Within HISS, (O<sub>2</sub>)_i in amorphous In–Ga–Zn–O (In:Ga:Zn = 1:3:6) (at a site beside a void where it rests at charge 0 as a triplet O2 molecule, with O bonded to no metal, and O bonded to no metal, Fermi level at the conduction band minimum, against O2 gas) (remark: a learned potential made the glass; not checked against measurements, and a related check on crystals missed; without dispersion; one site in one model) is found to have a formation energy in charge state 0 of 0.49 eV, a formation energy in charge state -1 of -0.24 eV and a formation energy in charge state -2 of -1.28 eV.
a pseudomorphic Ni overlayer on clean TiC(100) was studied in RPBE (remark: the same calculation in r2SCAN+rVV10 missed its lab check on wetting), where its formation energy per atom of monolayer 1 relative to the unstrained bulk metal (negative = wetting) equals 0.69 eV, its per-atom energy of added monolayer 2 with the unstrained bulk metal as zero equals -0.01 eV, its per-atom energy of added monolayer 3 with the unstrained bulk metal as zero equals -0.03 eV, its change in surface free energy from the first ML at 0 K, with the metal chemical potential set to the bulk metal equals 1.19 J m-2 and its adsorption energy per atom of the first monolayer, free-atom reference (positive = exothermic) equals 3.44 eV.